| Formula | Symmetry | System | Theory | Electron affinity [eV] |
|---|---|---|---|---|
| rhombohedral BaCa6O(PO4)4 | R-3m | (11-26)-oriented surface, top layer a half layer of O, then Ca, O, a half layer of O and O, from the bulk band edges | DFT-HSE06 | 0.93 |